Relaxed structures from a DFT study of interstitial H inside the layer in free-standing monolayer 1T-ZrSe2

They can include metastable forms and reference structures, such as a clean host or a free molecule. Learned potentials proposed many of the starting structures, and made any amorphous part.

A slab (HSe72Zr36, charge -1), relaxed in HSE06:
109
Lattice="22.7534 0 0 -11.3767 19.705 0 0 0 19" pbc="T T F"
Se 1.947 1.124 7.882
Se 5.7 1.108 7.934
Se 9.481 1.102 7.921
Se 13.261 1.108 7.934
Se 17.015 1.125 7.882
Se 20.857 1.083 7.935
Se 0.015 4.381 7.919
Se 3.81 4.383 7.933
Se 7.588 4.381 7.94
Se 11.373 4.381 7.94
Se 15.151 4.384 7.934
Se 18.947 4.381 7.919
Se -1.896 7.664 7.909
Se 1.902 7.664 7.924
Se 5.694 7.66 7.92
Se 9.481 7.659 7.94
Se 13.267 7.66 7.92
Se 17.059 7.664 7.925
Se -3.791 10.948 7.923
Se 0 10.948 7.923
Se 3.795 10.943 7.925
Se 7.59 10.93 7.934
Se 11.372 10.93 7.934
Se 15.167 10.943 7.925
Se -5.688 14.232 7.91
Se -1.896 14.231 7.924
Se 1.896 14.232 7.91
Se 5.695 14.219 7.92
Se 9.481 14.173 7.882
Se 13.267 14.219 7.92
Se -7.577 17.528 7.92
Se -3.789 17.521 7.925
Se -0.003 17.521 7.925
Se 3.785 17.528 7.92
Se 7.597 17.523 7.937
Se 11.365 17.522 7.936
Zr 0.141 0.082 9.427
Zr 18.82 0.083 9.429
Zr 9.481 16.256 9.43
Zr 3.843 0.002 9.506
Zr 7.596 -0.002 9.492
Zr 11.366 -0.001 9.493
Zr 15.119 0.002 9.506
Zr -1.896 3.285 9.457
Zr 1.923 3.328 9.505
Zr 5.7 3.291 9.509
Zr 9.481 3.287 9.507
Zr 13.261 3.291 9.509
Zr 17.038 3.328 9.505
Zr -3.787 6.572 9.481
Zr -0.005 6.572 9.48
Zr 3.796 6.58 9.492
Zr 7.587 6.567 9.507
Zr 11.375 6.568 9.507
Zr 15.165 6.58 9.493
Zr 5.681 9.844 9.492
Zr 9.481 9.84 9.509
Zr 13.28 9.844 9.492
Zr -5.685 9.855 9.484
Zr -1.896 9.853 9.488
Zr 1.894 9.855 9.484
Zr -7.579 13.14 9.481
Zr -3.792 13.137 9.488
Zr 0.001 13.137 9.488
Zr 3.788 13.14 9.481
Zr 7.561 13.092 9.506
Zr 11.401 13.092 9.506
Zr -9.481 16.421 9.459
Zr -5.689 16.416 9.481
Zr -1.896 16.418 9.484
Zr 1.897 16.416 9.481
Zr 5.69 16.422 9.46
H 9.479 18.608 9.579
Se 0.007 2.196 11.034
Se 18.955 2.197 11.035
Se -1.896 5.466 11.04
Se -3.792 8.759 11.047
Se 0 8.759 11.047
Se -5.688 12.042 11.048
Se 1.896 12.042 11.047
Se -7.591 15.331 11.041
Se -3.792 15.326 11.048
Se 0 15.326 11.048
Se 3.799 15.33 11.041
Se 7.582 15.316 11.036
Se 11.38 15.316 11.036
Se -9.472 18.614 11.035
Se 5.68 18.614 11.036
Se 3.802 2.196 11.063
Se 7.588 2.184 11.066
Se 11.373 2.184 11.066
Se 15.159 2.196 11.063
Se 1.893 5.485 11.075
Se 5.685 5.48 11.066
Se 9.481 5.474 11.079
Se 13.276 5.481 11.066
Se 17.069 5.485 11.075
Se 3.783 8.763 11.056
Se 7.577 8.758 11.066
Se 11.384 8.758 11.066
Se 15.178 8.763 11.057
Se -1.896 12.042 11.059
Se 5.677 12.039 11.075
Se 9.481 12.031 11.063
Se 13.284 12.039 11.075
Se -5.681 18.603 11.075
Se -1.896 18.601 11.057
Se 1.888 18.603 11.075
Se 9.48 18.61 11.118

A slab (HSe72Zr36, charge +1), relaxed in rev-vdW-DF2:
109
Lattice="22.6628 0 0 -11.3314 19.6266 0 0 0 19" pbc="T T F"
Se 1.959 1.131 7.884
Se 5.681 1.105 7.927
Se 9.443 1.104 7.926
Se 13.205 1.104 7.927
Se 16.927 1.131 7.884
Se 20.774 1.064 7.916
Se 0.021 4.361 7.899
Se 3.798 4.367 7.926
Se 7.561 4.364 7.945
Se 11.325 4.364 7.945
Se 15.087 4.367 7.926
Se 18.865 4.362 7.898
Se -1.889 7.632 7.888
Se 1.901 7.628 7.905
Se 5.679 7.625 7.926
Se 9.443 7.624 7.945
Se 13.207 7.625 7.926
Se 16.985 7.628 7.905
Se -3.778 10.903 7.89
Se 0 10.903 7.89
Se 3.787 10.894 7.905
Se 7.56 10.881 7.927
Se 11.326 10.882 7.926
Se 15.099 10.894 7.906
Se 9.443 14.089 7.881
Se -5.666 14.175 7.888
Se -1.889 14.175 7.891
Se 1.889 14.175 7.888
Se 5.676 14.155 7.899
Se 13.21 14.156 7.9
Se -7.545 17.463 7.9
Se -3.775 17.458 7.906
Se -0.002 17.458 7.905
Se 3.768 17.463 7.899
Se 7.578 17.459 7.917
Se 11.307 17.459 7.917
Zr 0.156 0.092 9.415
Zr 18.73 0.091 9.416
Zr -1.889 3.281 9.446
Zr 9.442 16.163 9.412
Zr -9.437 16.351 9.447
Zr 5.658 16.352 9.446
Zr 15.042 -0.001 9.518
Zr 1.92 3.328 9.519
Zr 5.683 3.28 9.534
Zr 9.443 3.275 9.534
Zr 13.202 3.281 9.534
Zr 16.965 3.328 9.517
Zr 7.559 6.538 9.535
Zr 11.326 6.539 9.535
Zr -3.769 6.555 9.473
Zr -0.008 6.554 9.472
Zr 3.784 6.557 9.504
Zr 15.101 6.558 9.504
Zr -5.659 9.818 9.474
Zr -1.889 9.818 9.476
Zr 1.882 9.817 9.474
Zr 5.654 9.795 9.504
Zr 9.443 9.793 9.535
Zr 13.231 9.795 9.504
Zr 7.518 13.024 9.519
Zr 11.368 13.024 9.519
Zr -7.539 13.086 9.473
Zr -3.772 13.081 9.476
Zr -0.004 13.081 9.476
Zr 3.763 13.085 9.472
Zr -5.66 16.341 9.473
Zr -1.889 16.348 9.474
Zr 1.882 16.341 9.473
Zr -7.489 19.624 9.519
Zr -3.759 19.624 9.504
Zr -0.018 19.624 9.504
H 9.443 18.515 9.571
Se 18.882 2.184 11.05
Se 7.555 15.26 11.049
Se 11.331 15.26 11.05
Se 5.663 18.536 11.05
Se 0.003 2.184 11.05
Se 3.78 2.182 11.093
Se 7.558 2.168 11.106
Se 11.328 2.169 11.106
Se 15.106 2.182 11.092
Se -1.889 5.445 11.051
Se 1.878 5.47 11.088
Se 5.657 5.46 11.106
Se 9.443 5.451 11.119
Se 13.229 5.459 11.106
Se 17.008 5.469 11.087
Se -3.773 8.724 11.059
Se -0.004 8.724 11.059
Se 3.764 8.73 11.085
Se 7.542 8.725 11.106
Se 11.344 8.725 11.106
Se 15.122 8.73 11.085
Se -5.662 11.996 11.06
Se -1.889 11.994 11.061
Se 1.885 11.996 11.059
Se 5.644 11.994 11.088
Se 9.443 11.988 11.093
Se 13.241 11.994 11.088
Se -7.56 15.268 11.052
Se -3.777 15.261 11.06
Se 0.001 15.26 11.06
Se 3.783 15.268 11.051
Se -9.44 18.537 11.05
Se -5.656 18.518 11.088
Se -1.889 18.52 11.085
Se 1.879 18.518 11.088
Se 9.442 18.54 11.111

A slab (HSe72Zr36, net moment 1 μB), relaxed in r2SCAN+rVV10:
109
Lattice="22.7573 0 0 -11.3786 19.7084 0 0 0 19" pbc="T T F"
Se 20.865 1.291 7.796
Se 7.421 17.423 7.786
Se 11.551 17.423 7.798
Se 1.88 1.085 7.909
Se 13.268 1.084 7.941
Se 17.088 1.088 7.895
Se 7.583 4.378 7.945
Se 11.378 4.38 7.942
Se 15.181 4.393 7.948
Se 9.482 7.664 7.942
Se 7.573 10.949 7.942
Se 11.395 10.951 7.949
Se 9.486 14.255 7.896
Se 3.751 17.496 7.95
Se 5.692 1.082 7.955
Se 9.479 1.08 7.968
Se 0.002 4.427 7.971
Se 3.783 4.389 7.955
Se 18.965 4.429 7.968
Se -1.897 7.685 8.032
Se 1.887 7.679 8.007
Se 5.674 7.669 7.968
Se 13.29 7.673 7.971
Se 17.077 7.683 8.011
Se 3.772 10.944 7.997
Se 15.192 10.948 8.011
Se -3.787 10.953 8.05
Se -0.009 10.95 8.043
Se -5.672 14.224 8.032
Se -1.9 14.225 8.043
Se 1.875 14.221 8.014
Se 5.649 14.209 7.95
Se 13.318 14.21 7.969
Se -7.544 17.496 7.972
Se -3.785 17.503 8.008
Se -0.015 17.503 7.996
H 9.484 18.614 8.735
Zr 9.482 16.624 9.326
Zr 7.761 19.607 9.325
Zr 11.204 19.607 9.336
Zr 7.571 0.001 9.546
Zr 11.393 0.001 9.536
Zr 1.859 3.241 9.496
Zr 17.106 3.24 9.487
Zr 5.67 3.273 9.5
Zr 9.482 3.281 9.507
Zr 13.295 3.273 9.49
Zr 3.786 6.556 9.547
Zr 7.582 6.571 9.507
Zr 11.382 6.571 9.507
Zr 15.178 6.555 9.546
Zr 5.698 9.866 9.536
Zr 9.482 9.877 9.49
Zr 13.267 9.866 9.545
Zr 7.604 13.193 9.477
Zr 11.36 13.193 9.489
Zr 5.685 16.422 9.532
Zr -7.642 19.698 9.497
Zr 3.85 19.697 9.476
Zr -1.896 3.287 9.551
Zr 0.005 6.563 9.582
Zr 18.959 6.562 9.582
Zr -1.897 9.851 9.619
Zr 1.901 9.851 9.595
Zr 17.063 9.851 9.606
Zr -3.795 13.14 9.619
Zr 0.002 13.14 9.608
Zr 3.8 13.138 9.561
Zr 15.163 13.139 9.583
Zr -9.481 16.423 9.553
Zr -5.693 16.431 9.583
Zr -1.897 16.429 9.596
Zr 1.898 16.431 9.561
Se -0.019 2.103 11.016
Se 18.98 2.101 11.009
Se 7.648 15.387 10.999
Se 11.309 15.387 11.01
Se -9.567 18.642 11.017
Se 5.771 18.639 10.998
Se 3.775 2.18 11.066
Se 7.58 2.206 11.084
Se 11.388 2.204 11.077
Se 15.189 2.176 11.052
Se 1.906 5.437 11.105
Se 17.058 5.432 11.102
Se -1.896 5.465 11.134
Se 5.7 5.461 11.084
Se 9.482 5.474 11.072
Se 13.264 5.457 11.08
Se 3.818 8.748 11.12
Se 15.146 8.744 11.127
Se 7.602 8.76 11.077
Se 11.359 8.758 11.08
Se 5.726 12.058 11.088
Se 9.478 12.066 11.053
Se 13.234 12.056 11.103
Se -7.594 15.333 11.136
Se 3.801 15.333 11.114
Se -5.717 18.641 11.106
Se -1.893 18.641 11.12
Se 1.928 18.639 11.088
Se -3.802 8.748 11.167
Se 0.013 8.751 11.163
Se -5.703 12.041 11.167
Se -1.893 12.046 11.181
Se 1.914 12.043 11.153
Se -3.793 15.344 11.164
Se 0.008 15.344 11.153
Se 9.479 18.613 11.214

A slab (HSe72Zr36, net moment 1 μB), relaxed in rev-vdW-DF2:
109
Lattice="22.6628 0 0 -11.3314 19.6266 0 0 0 19" pbc="T T F"
Se 20.774 1.286 7.776
Se 7.384 17.347 7.78
Se 11.502 17.347 7.778
Se 1.877 1.083 7.882
Se 5.675 1.078 7.939
Se 13.212 1.078 7.942
Se 17.009 1.083 7.884
Se 3.771 4.376 7.939
Se 7.555 4.363 7.939
Se 11.331 4.362 7.94
Se 15.115 4.375 7.94
Se 9.443 7.633 7.94
Se 7.54 10.903 7.942
Se 11.346 10.903 7.941
Se 9.443 14.189 7.885
Se 9.444 1.075 7.965
Se 0.002 4.412 7.951
Se 18.884 4.411 7.951
Se 5.653 7.641 7.965
Se 13.233 7.641 7.964
Se -1.888 7.656 8.019
Se 1.881 7.653 7.999
Se 17.006 7.652 7.998
Se -3.769 10.908 8.041
Se -0.006 10.909 8.043
Se 3.757 10.902 8.002
Se 15.13 10.902 7.998
Se 5.623 14.149 7.956
Se 13.262 14.149 7.953
Se -5.645 14.164 8.02
Se -1.888 14.167 8.043
Se 1.869 14.164 8.024
Se -7.51 17.422 7.952
Se -3.764 17.429 8
Se -0.012 17.429 8.002
Se 3.733 17.422 7.956
H 9.443 18.536 8.741
Zr 9.443 16.548 9.332
Zr 7.722 19.53 9.33
Zr 11.165 19.53 9.329
Zr 1.852 3.228 9.491
Zr 17.035 3.228 9.492
Zr -1.888 3.273 9.548
Zr 5.647 3.26 9.503
Zr 9.443 3.268 9.522
Zr 13.24 3.26 9.505
Zr 7.551 6.545 9.522
Zr 11.335 6.545 9.522
Zr 9.443 9.837 9.505
Zr 7.573 13.137 9.496
Zr 11.314 13.137 9.494
Zr -7.609 19.616 9.492
Zr 3.833 19.617 9.495
Zr 7.54 0.002 9.554
Zr 11.347 0.002 9.557
Zr 0.006 6.536 9.585
Zr 3.771 6.529 9.555
Zr 15.116 6.529 9.554
Zr 18.881 6.535 9.584
Zr -1.888 9.811 9.629
Zr 1.894 9.811 9.615
Zr 5.675 9.825 9.557
Zr 13.212 9.825 9.554
Zr 16.992 9.811 9.612
Zr -3.779 13.086 9.629
Zr 0.003 13.086 9.632
Zr 3.786 13.084 9.59
Zr 15.1 13.084 9.585
Zr -9.442 16.355 9.551
Zr -5.669 16.364 9.586
Zr -1.889 16.362 9.616
Zr 1.892 16.364 9.59
Zr 5.665 16.355 9.554
Se -0.016 2.093 11.029
Se 18.902 2.093 11.03
Se 7.624 15.324 11.034
Se 11.263 15.324 11.032
Se -9.527 18.568 11.03
Se 5.751 18.568 11.033
Se 3.757 2.17 11.082
Se 7.545 2.197 11.111
Se 11.342 2.198 11.112
Se 15.129 2.17 11.084
Se 1.897 5.409 11.125
Se 5.675 5.435 11.111
Se 13.212 5.436 11.111
Se 16.989 5.41 11.125
Se 9.444 5.452 11.106
Se 7.574 8.723 11.113
Se 11.314 8.723 11.112
Se 5.707 12.007 11.129
Se 9.444 12.017 11.085
Se 13.18 12.008 11.126
Se -5.698 18.565 11.125
Se 1.921 18.566 11.129
Se -1.888 5.437 11.152
Se -3.788 8.709 11.19
Se 0.011 8.709 11.192
Se 3.803 8.708 11.154
Se 15.083 8.708 11.152
Se -5.682 11.991 11.191
Se -1.889 11.993 11.213
Se 1.906 11.991 11.194
Se -7.566 15.272 11.154
Se -3.783 15.281 11.192
Se 0.006 15.281 11.194
Se 3.79 15.273 11.158
Se 9.443 18.538 11.224
Se -1.889 18.567 11.154

A slab (HSe72Zr36, charge -1), relaxed in rev-vdW-DF2:
109
Lattice="22.6628 0 0 -11.3314 19.6266 0 0 0 19" pbc="T T F"
Se 20.774 1.285 7.777
Se 7.386 17.349 7.777
Se 11.499 17.349 7.777
Se 1.872 1.082 7.879
Se 5.671 1.078 7.93
Se 13.214 1.078 7.931
Se 17.011 1.083 7.879
Se -0.001 4.409 7.947
Se 3.769 4.374 7.933
Se 7.554 4.362 7.931
Se 11.331 4.362 7.93
Se 15.116 4.374 7.932
Se 18.886 4.409 7.947
Se 9.442 7.632 7.931
Se 7.54 10.905 7.933
Se 11.344 10.905 7.931
Se 5.625 14.151 7.946
Se 9.442 14.194 7.879
Se 13.26 14.151 7.945
Se -7.514 17.423 7.944
Se 3.737 17.422 7.945
Se 9.443 1.076 7.952
Se 5.652 7.64 7.956
Se 13.232 7.64 7.954
Se -1.889 7.654 8.01
Se 1.88 7.651 7.99
Se 17.005 7.651 7.988
Se -3.771 10.907 8.029
Se -0.006 10.907 8.03
Se 3.757 10.901 7.99
Se 15.129 10.901 7.987
Se -5.647 14.164 8.006
Se -1.889 14.167 8.028
Se 1.869 14.164 8.008
Se -3.765 17.429 7.986
Se -0.011 17.429 7.986
H 9.444 18.534 8.737
Zr 9.442 16.546 9.333
Zr 7.725 19.528 9.33
Zr 11.163 19.529 9.332
Zr 7.539 0.002 9.54
Zr 11.346 0.002 9.541
Zr 1.851 3.226 9.483
Zr 17.034 3.226 9.484
Zr 5.645 3.259 9.494
Zr 9.443 3.268 9.511
Zr 13.24 3.26 9.494
Zr 3.77 6.528 9.546
Zr 7.55 6.544 9.512
Zr 11.334 6.544 9.511
Zr 15.115 6.528 9.543
Zr 5.674 9.826 9.545
Zr 9.442 9.836 9.494
Zr 13.211 9.825 9.541
Zr 7.573 13.139 9.487
Zr 11.314 13.137 9.487
Zr -9.441 16.355 9.545
Zr 5.66 16.357 9.548
Zr -7.609 19.615 9.488
Zr 3.832 19.617 9.485
Zr -1.89 3.275 9.55
Zr 0.007 6.535 9.575
Zr 18.878 6.536 9.574
Zr -1.889 9.81 9.614
Zr 1.894 9.81 9.603
Zr 16.991 9.811 9.601
Zr -3.778 13.085 9.613
Zr 0.003 13.085 9.613
Zr 3.787 13.083 9.573
Zr 15.1 13.083 9.571
Zr -5.67 16.363 9.571
Zr -1.89 16.362 9.598
Zr 1.889 16.364 9.573
Se -0.015 2.093 11.026
Se 18.9 2.094 11.025
Se 7.623 15.322 11.026
Se 11.265 15.321 11.026
Se -9.525 18.565 11.025
Se 5.747 18.566 11.025
Se 3.758 2.169 11.073
Se 7.545 2.195 11.098
Se 11.341 2.196 11.098
Se 15.127 2.17 11.073
Se -1.889 5.439 11.145
Se 1.896 5.411 11.116
Se 5.675 5.435 11.1
Se 13.211 5.436 11.099
Se 16.988 5.411 11.115
Se 9.443 5.452 11.094
Se 3.803 8.709 11.142
Se 7.573 8.724 11.1
Se 11.313 8.724 11.099
Se 15.082 8.709 11.139
Se 5.704 12.008 11.115
Se 9.443 12.016 11.073
Se 13.181 12.007 11.113
Se -7.563 15.27 11.142
Se 3.787 15.271 11.144
Se -5.697 18.564 11.112
Se -1.889 18.566 11.137
Se 1.919 18.564 11.113
Se -3.788 8.711 11.178
Se 0.009 8.711 11.179
Se -5.682 11.992 11.176
Se -1.889 11.995 11.196
Se 1.904 11.992 11.178
Se -3.783 15.28 11.175
Se 0.005 15.281 11.176
Se 9.441 18.54 11.223
